r2SCAN+D3(BJ) gives Nb2 Pt1 S8 Ti1 in P3m1 (4.5 GPa) a relative volume change of -7.988 %.

DFT (PBEsol) gives Pd1 Pt1 Si2 in P21/m (+3.6% equibiaxial strain in (010)) a V/N of 15.1 Å³ per atom.

GW (G₀W₀@r2SCAN) predicts that As2 Br3 Fe2 N3 in P1 (keeping the Fe2P2N3Br3 lattice) has a calculated direct gap Eg,dir of 1.838 eV.

PET-MAD-S 1.6 (machine-learned potential) gives In1 S6 Y3 in Cmc21 a bulk modulus K of 67 GPa.

r2SCAN meta-GGA gives Cd1 Pb2 S5 Sn2 in R3m a V/N of 24.5 Å³ per atom.

GAM predicts that Al1 Fe14 Ge1 in Cmmm has a net spin moment of 2.19 Bohr magnetons per atom.

LDA (VWN) predicts that Br2 Ge1 I2 Rb2 in I4/mmm has a me* of 0.19 m_0.

WC predicts that S1 Zr2 in P63/mmc has a calculated bandgap energy of 0.00 eV.

MACE-MPA-0 (machine-learned potential) predicts that Fe1 Mn3 Ni3 Pd1 in P4mm (remark: doubtful: it relaxed to a cell whose proportions differ from the given one's by over 8%) has a formation energy of -0.05 eV/atom.

optB88-vdW gives Ag1 Ca2 Mo1 O6 in C2/m an electronic density of states near the Fermi level (within about 0.2 eV) of 0.393 states/eV per atom.

HSE06 hybrid DFT predicts that La4FeCuCo2Ge8 in Cm (-3% biaxial strain in the (001) plane) has a V/N of 18.6 Å³ per atom.

HISS gives Ba2YAuO6 in P4/mmm (P4/mmm order with 67% unlike pairs) (remark: doubtful: it includes the strain energy of another functional's geometry) a total-energy difference E − E(ordered Fm-3m) of 135.0 meV/atom.

PBEsol+DMFT predicts that Li1 Te2 V1 in P63/mmc (keeping the LiNbTe2 lattice) has a maximum PM-phase persistent d-shell moment of 0.718 Bohr magnetons and a highest instantaneous on-site magnetic moment of the d electrons of 2.177 Bohr magnetons.

PET-MAD-S 1.6 (machine-learned potential) predicts that MgPb4S5 in R-3m (-0.5% uniaxial strain along [11-20]) has a V/N of 24.8 Å³ per atom.

DFT (PBEsol) gives Co3 Cu5 in Pmm2 a net spin moment of 0.59 Bohr magnetons per atom.

DFT (PBEsol) predicts that Co2 Ni1 O3 in P-3m1 (remark: not the ground state) has a mass density of 7.111 g/cm³, a mean nearest-neighbour distance of 2.060 angstrom, a unit-cell edge length a of 2.815 angstrom, a cell parameter along the c axis of 7.641 angstrom and an avg. NN distance at the Co site (6 neighbors) of 2.074 angstrom.

HSEsol gives LaFe3O4 in Pm-3n (on the lattice of LaAg3O4) a calculated bandgap energy of 0.00 eV.

r2SCAN meta-GGA gives Al1 Lu3 O1 in Pm-3m an electronic density of states near the Fermi level (within about 0.2 eV) of 0.627 states/eV per atom, a Hill-averaged shear modulus GH of 54.28 GPa, an isotropic Young's modulus in the Voigt–Reuss–Hill (VRH) scheme of 137.3 GPa, an elastic stiffness c11 of 173.0 GPa, an elastic stiffness c12 of 59.16 GPa and an elastic stiffness c44 of 52.60 GPa.

PET-MAD-S 1.6+D3(BJ) (machine-learned potential) predicts that ordered HfPtS1.5Se2.5 in P3m1 (-2% uniaxial deformation along [1-100]) has a V/N of 21.9 Å³ per atom.

r2SCAN+rVV10 gives MnHg3Se4 in P-43m (+1% biaxial strain in the (111) plane) a V/N of 28.3 Å³ per atom.

BEEF-vdW gives As1 Br1 Ca3 Cl2 in P4/mmm a me* of 0.46 m_0.

vdW-DF predicts that S4 Se2 Sn2 V1 in C2/m has an electronic density of states near the Fermi level (within about 0.2 eV) of 0.562 states/eV per atom, a spin polarization near the Fermi level of 66.02 % and a highest spin moment of any atom of 1.266 Bohr magnetons.

vdW-DF3-opt2 gives HfCuIr2Co2Al2 in P-4m2 (+3% biaxial strain in the (001) plane, other dimensions held) an electronic density of states near the Fermi level (within about 0.2 eV) of 0.400 states/eV per atom.

r2SCAN meta-GGA gives Al1 Hg2 Li1 Se4 in I-4 a bulk modulus K of 44 GPa.